| Compound | Symmetry | Method | Remark | Mean electron effective mass [electron masses] |
|---|---|---|---|---|
| ZnScAsSe | R3m, #160 | r²SCAN | - | 0.20 |
| Nb2Os3Sn2 | R3m | r²SCAN | doubtful: the gap is so narrow that the bands may be inverted | 0.30 |
| YAlIn$_2$F$_8$ (yttrium aluminum indium fluoride) | P-1, #2 | r2SCAN+rVV10 | doubtful | 0.56 |
| RbPtO$_6$Br | P312, #149 | TASK | - | 3.68 |
| Sr2CaO3 | P-3m1 | r²SCAN | - | 0.53 |
| V-Ir-Pb compound VIrPb | F-43m, #216 | LDA | - | 0.37 |
| Cd$_3$Zn$_2$S$_4$Se | R3m, #160 | r2SCAN+D3(BJ)-ATM | - | 0.15 |
| SrCa$_5$Te$_6$ (strontium calcium telluride) | C2/m, #12 | HSE06 | doubtful | 0.34 |
| YAlWO$_6$ (yttrium aluminum tungsten oxide) | P312, #149 | LAK | - | 1.25 |
| SrTaNO$_2$ | P4mm, #99 | GGA-PBEsol | - | 0.46 |
| NaSnAs (sodium tin arsenide) | P3m1, #156 | LMBJ | - | 0.28 |
| RaAl2H6 | R3m | HSE06 | - | 0.60 |
| IrSiSe | P2$_1$/c, #14 | GGA-PBEsol | - | 0.39 |
| Zn$_4$SSe$_2$Te | R3m, #160 | TASK | - | 0.19 |
| Cd$_2$SnSiP$_4$ | I-4, #82 | GGA-PBEsol | - | 0.11 |
| cesium hexachloroantimonate | R-3, #148 | r2SCAN+D3(BJ)-ATM | - | 1.18 |
| Al4CS2O2 | Cmc21 | r²SCAN | - | 0.35 |
| RbK4CuO2S | P4/mmm | MGGAC | - | 1.29 |
| MgAlNS | P4/mmm, #123 | TASK | - | 0.20 |
| AlPOTe$_2$Se | P1, #1 | PBEsol+D3(BJ) | - | 0.81 |
| Al$_2$S$_2$Se | Imm2, #44 | mBJ | - | 0.46 |
| CdZn3S2Se2 | Amm2 | vdW-DF3-opt1 | - | 0.11 |
| BeCdSn$_2$P$_4$ (beryllium cadmium tin phosphide) | I-4, #82 | GGA-PBEsol | doubtful | 0.11 |
| Zn$_6$S$_5$Te | P3m1, #156 | r²SCAN | - | 0.18 |